{"formula": "amorphous form of In2O3", "case": "In atom (bonded to 6 O at 2.12 to 2.23 Å) (the higher in coupling of 2 such), defect-free, quenched sample 6", "xc": "r²SCAN with semicore states", "remark": "such values missed their lab check, which had only other elements; a learned potential made the glass", "¹¹⁵In quadrupolar coupling constant C_Q [MHz]": 109}
{"formula": "amorphous InGaO_x (In/Ga = 2/1)", "case": "In atom (bonded to 5 O and 1 H; to 6 O without the defect; 2.07 Å from the defect) at an O vacancy holding one H (charge -1; as H on metal; the missing O was bonded to 4 In; nearest metals In at 2.1 Å, In at 2.2 Å, In at 2.3 Å, In at 2.4 Å and Ga at 2.7 Å)", "xc": "HSE06 on r²SCAN geometries", "remark": "such values missed their lab check, which had only other elements; a learned potential made the glass; it may ionize in a larger cell; metals trap two of the electrons, and in HSE06 such forms are almost never as stable as charge +1; the sign means little, as η is near 1", "¹¹⁵In quadrupolar coupling constant C_Q [MHz]": 266}
{"formula": "amorphous In-Ga-Zn oxide (In:Ga:Zn = 5:1:3)", "case": "In atom (bonded to 5 O; to 6 O without the defect; 2.45 Å from the defect) at interstitial H (charge +1; as a hydroxyl; nearest metals In at 2.5 Å, Ga at 2.5 Å, Zn at 2.9 Å, In at 2.9 Å and In at 3.1 Å)", "xc": "LAK on r²SCAN geometries", "remark": "such values missed their lab check, which had only other elements; a learned potential made the glass; includes a lasting rearrangement of the glass", "¹¹⁵In quadrupolar coupling constant C_Q [MHz]": 262}
{"formula": "amorphous In-Ga oxide (In:Ga = 1:2)", "case": "In atom (bonded to 5 O; 3.90 Å from the defect) at an O vacancy (charge 0; the missing O was bonded to 3 Ga; nearest metals Ga at 1.5 Å, In at 2.2 Å, Ga at 2.8 Å, Ga at 2.9 Å and Ga at 3.4 Å)", "xc": "LAK on r²SCAN geometries", "remark": "such values missed their lab check, which had only other elements; a learned potential made the glass", "¹¹⁵In quadrupolar coupling constant C_Q [MHz]": 324}
{"formula": "amorphous In-Ga-Zn oxide (In:Ga:Zn = 2:1:2)", "case": "In atom (bonded to 6 O at 2.07 to 2.28 Å), defect-free, quenched sample 7", "xc": "LAK on r²SCAN geometries", "remark": "such values missed their lab check, which had only other elements; a learned potential made the glass", "¹¹⁵In quadrupolar coupling constant C_Q [MHz]": -169}
{"formula": "In-Ga-Zn oxide (amorphous, 5:1:6 metal atomic ratio)", "case": "In atom (neighbours O at 2.09, 2.11, 2.25 and 2.26 Å; H at 1.82 Å; nearest metal Zn at 2.86 Å; 1.82 Å from the defect) at an O vacancy with one H 2.4 Å away (charge -1; as H on metal; the missing O was bonded to 1 In and 2 Zn; the metals nearest to the vacant site are Zn at 1.5 Å, Zn at 1.6 Å, In at 2.4 Å, Zn at 2.8 Å and Zn at 2.9 Å)", "xc": "LAK on r²SCAN geometries", "remark": "such values missed their lab check, which had only other elements; a learned potential made the glass; it may ionize in a larger cell; metals trap two of the electrons, and in HSE06 such forms are almost never as stable as charge +1", "¹¹⁵In quadrupolar coupling constant C_Q [MHz]": 288, "η (EFG)": 0.68}
{"formula": "In-Ga-Zn oxide (amorphous, 2:3:1 metal atomic ratio)", "case": "In atom (bonded to 4 O; to 5 O without the defect; 3.08 Å from the defect) at interstitial H (charge -1; as a hydroxyl; nearest metals Ga at 2.4 Å, Ga at 2.5 Å, In at 2.6 Å, Ga at 2.7 Å and In at 2.9 Å)", "xc": "HSE06 on r²SCAN geometries", "remark": "such values missed their lab check, which had only other elements; a learned potential made the glass; it may ionize in a larger cell; metals trap two of the electrons, and in HSE06 such forms are almost never as stable as charge +1", "¹¹⁵In quadrupolar coupling constant C_Q [MHz]": -186}
{"formula": "amorphous In-Ga oxide (In:Ga = 1:1)", "case": "In atom (bonded to 5 O; 2.75 Å from the defect) at interstitial H (charge +1; as a hydroxyl; nearest metals Ga at 2.3 Å, Ga at 2.5 Å, In at 2.7 Å, In at 2.8 Å and Ga at 3.3 Å)", "xc": "DFT (r2SCAN)", "remark": "such values missed their lab check, which had only other elements; a learned potential made the glass; includes a lasting rearrangement of the glass", "¹¹⁵In quadrupolar coupling constant C_Q [MHz]": 127, "η (EFG)": 0.41}
{"formula": "In-Ga-Zn oxide (amorphous, 4:1:1 metal atomic ratio)", "case": "In atom (neighbours O at 2.12, 2.13, 2.14, 2.18 and 2.22 Å; nearest metal Ga at 3.15 Å; 2.54 Å from the defect) at interstitial H (charge +1; as a hydroxyl; nearest metals In at 2.5 Å, Zn at 2.5 Å, In at 2.6 Å, In at 2.8 Å and In at 3.0 Å)", "xc": "DFT (r2SCAN)", "remark": "such values missed their lab check, which had only other elements; a learned potential made the glass", "¹¹⁵In quadrupolar coupling constant C_Q [MHz]": 243, "η (EFG)": 0.36}
{"formula": "In-Ga-Zn oxide (amorphous, 1:1:2 metal atomic ratio)", "case": "In atom (bonded to 5 O at 2.06 to 2.34 Å), defect-free, quenched sample 7", "xc": "r²SCAN with semicore states", "remark": "such values missed their lab check, which had only other elements; a learned potential made the glass; the sign means little, as η is near 1", "¹¹⁵In quadrupolar coupling constant C_Q [MHz]": -215}
{"formula": "amorphous In-Ga-Zn oxide (In:Ga:Zn = 10:1:1)", "case": "In atom (bonded to 5 O; 3.59 Å from the defect) at an O vacancy (charge +2; the missing O was bonded to 2 In and 1 Ga; nearest metals Ga at 1.3 Å, In at 2.4 Å, In at 2.5 Å, Zn at 2.9 Å and In at 3.3 Å)", "xc": "HSE06 on r²SCAN geometries", "remark": "such values missed their lab check, which had only other elements; a learned potential made the glass; includes a lasting rearrangement of the glass", "¹¹⁵In quadrupolar coupling constant C_Q [MHz]": 207}
{"formula": "amorphous InZnO_x (In/Zn = 5/1)", "case": "In atom (with a share of the trapped electrons; neighbours O at 2.06, 2.08, 2.19 and 2.52 Å; nearest metal In at 2.77 Å; 2.0 Å from the defect) at an O vacancy holding one H (charge -1; as H on metal; the missing O was bonded to 4 In; nearest metals In at 1.9 Å, In at 2.0 Å, In at 2.3 Å, In at 2.9 Å and Zn at 3.7 Å)", "xc": "HSE06 on r²SCAN geometries", "remark": "such values missed their lab check, which had only other elements; a learned potential made the glass; it may ionize in a larger cell; metals trap two of the electrons, and in HSE06 such forms are almost never as stable as charge +1", "¹¹⁵In quadrupolar coupling constant C_Q [MHz]": -241, "η (EFG)": 0.86}
{"formula": "amorphous InZnO_x (In/Zn = 1/1)", "case": "In atom (bonded to 4 O; to 5 O without the defect; 2.94 Å from the defect) at interstitial H (charge -1; as H on metal; nearest metals In at 1.8 Å, In at 2.7 Å, Zn at 2.9 Å, In at 2.9 Å and Zn at 3.5 Å)", "xc": "LAK on r²SCAN geometries", "remark": "such values missed their lab check, which had only other elements; a learned potential made the glass; the structure isn't a minimum in HSE06; usually not the lowest form at this charge", "¹¹⁵In quadrupolar coupling constant C_Q [MHz]": -191}
{"formula": "amorphous InZnO_x (In/Zn = 2/1)", "case": "In atom (bonded to 5 O at 2.04 to 2.17 Å) (the higher in coupling of 2 such), defect-free, quenched sample 6", "xc": "r²SCAN with semicore states", "remark": "such values missed their lab check, which had only other elements; a learned potential made the glass", "¹¹⁵In quadrupolar coupling constant C_Q [MHz]": 120}
{"formula": "amorphous In-Ga-Zn oxide (In:Ga:Zn = 3:1:1)", "case": "In atom (bonded to 5 O; 3.37 Å from the defect) at an O vacancy with one H 3.9 Å away (charge -1; as H on metal; the missing O was bonded to 2 In and 1 Zn; the metals nearest to the vacant site are Ga at 1.1 Å, Zn at 1.8 Å, Zn at 2.0 Å, In at 3.3 Å and Zn at 3.4 Å)", "xc": "DFT (r2SCAN)", "remark": "such values missed their lab check, which had only other elements; a learned potential made the glass; it may ionize in a larger cell; metals trap two of the electrons, and in HSE06 such forms are almost never as stable as charge +1", "¹¹⁵In quadrupolar coupling constant C_Q [MHz]": 222, "η (EFG)": 0.72}
{"formula": "In-Ga-Zn oxide (amorphous, 3:2:1 metal atomic ratio)", "case": "In atom (bonded to 5 O; 3.50 Å from the defect) at an O vacancy (charge +2; the missing O was bonded to 1 In and 2 Ga; nearest metals Ga at 1.7 Å, In at 2.3 Å, Ga at 2.9 Å, Ga at 3.0 Å and In at 3.5 Å)", "xc": "DFT (r2SCAN)", "remark": "such values missed their lab check, which had only other elements; a learned potential made the glass", "¹¹⁵In quadrupolar coupling constant C_Q [MHz]": -87, "η (EFG)": 0.60}